DFT results

a Ge dangling bond with three Ge back-bonds in the near-interface region of Ge(001) covered by GeO2 (0.9 Å into the Ge from interface 1, total charge 0, reaction: Ge• + H2 → Ge-H + H) was studied in LC-ωPBE (remark: one path at one site in one model; not checked against measurements), where its energy of the initial state relative to the neutral dangling bond alone and H2 in the gas equals 0.13 eV, its energy of the transition state relative to the neutral dangling bond alone and H2 in the gas equals 1.42 eV, its energy of the final state relative to the neutral dangling bond alone and H2 in the gas equals 1.31 eV and its reaction energy from separated reactants to separated products equals 1.23 eV. Within optB88-vdW//r2SCAN+rVV10, an inhibitor layer of (dimethylamino)trimethylsilane (bound by SiMe3(NMe2) → SiC3H9* + C2H6N*) on O-precovered W(110) (θ = 0.5 ML, threefold hollows, 2×1 structure) (surface cell area 1.70 nm²) (remark: r2SCAN+rVV10 missed its lab check on layers' densities and losses; sensitive to the site) is found to have a saturation coverage (until sites run out or further molecules gain over 0.8 eV less than the first) of 1.2 molecules per nm². Al3Hf2 [Fdd2, orthorhombic] (r2SCAN-relaxed structure, c < a < b) was studied in PBEsol + Boltzmann transport with a constant mean free path (remark: not checked against measurements), where its transverse orbital magnetoresistance Δρ/ρ (averaged over three axes, with field times mean free path at 100 T nm) equals 1.7 %, its transverse orbital magnetoresistance Δρ/ρ (averaged over three axes, with field times mean free path at 1000 T nm) equals 44 %, its longitudinal orbital magnetoresistance Δρ/ρ (averaged over three axes, with field times mean free path at 100 T nm) equals 0.59 % and its longitudinal orbital magnetoresistance Δρ/ρ (averaged over three axes, with field times mean free path at 1000 T nm) equals 16 %. Ga on Al's site next to interstitial O in alpha-Al2O3 [R-3c] (charge -2, atom: Al with 7 O at 1.83 to 2.36 Å, 1.9 Å from the defect) was studied in r2SCAN ΔSCF (remark: such values missed their lab check, which had only other elements), where its core-level Al 2p binding-energy shift (relative to the perfect crystal) equals -0.59 eV, its initial-state part of the Al 2p shift (relative to the perfect crystal) equals -0.54 eV and its final-state (screening) part of the Al 2p shift (relative to the perfect crystal) equals -0.05 eV.